Computed values

Q: What does DD-PBE0 on HSE06 geometries give for N at the O position (N_O) in theta-Al2O3 (charge +2, spin 1/2, on the O site with 3 Al at a mean 1.83 Å, about C1 symmetry, nucleus: O with 3 Al at 1.76 to 1.87 Å, 2.56 Å from the atom with the most spin)?
A: The isotropic hyperfine interaction with the oxygen-17 nucleus is -7.93 MHz, the b(¹⁷O) in A∥ = a + 2b is -4.46 MHz, the ¹⁷O CQ is 2.93 MHz and the net unpaired spin inside the atomic Voronoi polyhedron is 0.024 electrons.

Q: What does PBEsol on HSE06 geometries give for a H–Al defect pair (H_i–Al_Si) in quartz (SiO2) (P3_221) (charge -1, spin 1/2, about C1 symmetry, nucleus: O with 2 Si at 1.60 to 1.63 Å, 2.41 Å from the atom with the most spin) (remark: this charge is never the stable one)?
A: The isotropic hyperfine interaction with the oxygen-17 nucleus is -13.6 MHz, the b(¹⁷O) in A∥ = a + 2b is -4.10 MHz, the ¹⁷O CQ is -5.16 MHz and the net unpaired spin inside the atomic Voronoi polyhedron is 0.024 electrons.

Q: What does DD-PBE0 on HSE06 geometries give for Cr at the Hf position (Cr_Hf) in monoclinic HfO2 (charge 0, spin 1, about C1 symmetry, nucleus: O with 3 Hf at 2.06 to 2.12 Å, 2.76 Å from the atom with the most spin)?
A: The isotropic hyperfine interaction with the oxygen-17 nucleus is -2.86 MHz, the b(¹⁷O) in A∥ = a + 2b is -1.24 MHz, the ¹⁷O CQ is 2.08 MHz and the net unpaired spin inside the atomic Voronoi polyhedron is 0.010 electrons.

Task: estimate the PBEsol on HSE06 geometries result for a vacancy–Sn defect pair (V_Ga–Sn_Ga) in InGaZnO4 (P2/m) (Ga and Zn ordered in rows, charge -1, spin 1/2, about C1 symmetry, nucleus: O with 2 Ga at 1.88 to 2.21 Å and 2 Zn at 1.98 to 1.99 Å, 2.55 Å from the atom with the most spin) (remark: this charge is never the stable one).
Answer: isotropic hyperfine interaction with the oxygen-17 nucleus -13.5 MHz, b(¹⁷O) in A∥ = a + 2b -13.0 MHz and net unpaired spin inside the atomic Voronoi polyhedron 0.079 electrons